Simulation summary

Compound, Space group, Case, Theory, Remark, Result
indium gallium zinc oxide, R3m, Co_Zn center, r2SCAN, -, cobalt Bader net charge at a total defect charge of +2 1.77 e; cobalt Bader net charge at a total defect charge of +1 1.64 e; cobalt Bader net charge at a total defect charge of 0 1.32 e
pristine AlN(10-10), -, "C atom (bonded to 3 H and Al, and to Al of the surface) of intact adsorbed AlMe3, 1.08 nm⁻² coverage", PBEsol ΔSCF on r²SCAN+rVV10 geometries, "not checked against measurements; at best metastable, as a reacted form is lower", C 1s binding energy shift relative to C bonded to 3 H and Al in gas-phase trimethylaluminum -0.65 eV
Ti(NH3)Cl2* → Ti(NH2)Cl2* + H* on N/Ti-terminated TiN(100), -, -, rev-vdW-DF2, this method puts whole depositions too far uphill, "reaction energy relative to isolated adsorbed species, without coadsorbate interactions -0.33 eV"
α-quartz SiO2, P3221, "Pt on Si's site, charge 0, spin 1, about C2 symmetry, nucleus: Si with 4 O at 1.61 to 1.63 Å, 3.17 Å from the atom with the most spin, mean of 2 alike", PBEsol on HSE06 geometries, the isotropic part lacks core polarization, isotropic hyperfine interaction with the ²⁹Si nucleus 3.83 MHz; A_dip(²⁹Si) (A∥ = A_iso + 2A_dip) -0.34 MHz
β-Si3N4(0001) surface with 6.0 NH2 and 6.0 NH groups per nm², -, "etch step (*N)2SiF2 + H(g) → (*N)SiF2• + *NH (H• breaking the Si-N back bond, from the N side; once the site has reacted with 1 HF; the site also has a dative bond to *NH2), lateral cell area of 1.50 nm²", r²SCAN+rVV10, not checked against measurements, "E_ads before reaction (negative = bound) -0.08 eV; best-site reaction energy, ΔEr, with the separated reactants as the zero of energy -0.46 eV"
bare Ru(0001) slab, -, "MoCl5 adsorbed on a full inhibitor layer of pyridine (bound by pyridine → pyridine*; 2.5 per nm²), 1.57 nm² surface unit cell, gas-phase pressure of 10 Pa", transition-state theory on rev-vdW-DF2//r²SCAN+rVV10, not checked against measurements; with estimated vibrations, "log10 θ_mol,eq (fractional, non-reactive) at 400 °C -3.2"
amorphous In-Ga-Zn oxide (In:Ga:Zn = 4:1:1), -, "O atom (bonded to 4 In; 3.23 Å from the defect) at interstitial H (charge -1; as a hydroxyl; nearest metals In at 2.4 Å, Zn at 2.5 Å, In at 2.5 Å, In at 2.8 Å and In at 2.9 Å)", HSE06 on r²SCAN geometries, "such values missed their lab check; a learned potential made the glass; metals trap two of the electrons, and in HSE06 such forms are almost never as stable as charge +1; includes a lasting rearrangement of the glass", C_Q(¹⁷O) 1.19 MHz
amorphous Ga-Zn-O with Ga:Zn = 2:1, -, "Ga atom (neighbours O at 1.87, 1.91 and 1.95 Å; nearest metal Ga at 3.17 Å; 1.51 Å from the defect) with the most spin in its sphere at an O vacancy (charge +1; the missing O was bonded to 2 Ga and 1 Zn; nearest metals Ga at 1.5 Å, Zn at 2.3 Å, Ga at 2.4 Å, Ga at 3.0 Å and Ga at 3.1 Å)", HSE06 on r²SCAN geometries, not checked against measurements; a learned potential made the glass; this method's Ga and In couplings were 30 to 70% too small in two measured radicals; the isotropic part lacks core polarization; this form is never the stable one in HSE06, isotropic hyperfine parameter for ⁶⁹Ga 3239 MHz; ⁶⁹Ga principal hyperfine coupling (smallest in magnitude) 3166 MHz; intermediate-magnitude principal value of the ⁶⁹Ga hyperfine tensor 3167 MHz; ⁶⁹Ga hyperfine tensor eigenvalue of greatest magnitude 3384 MHz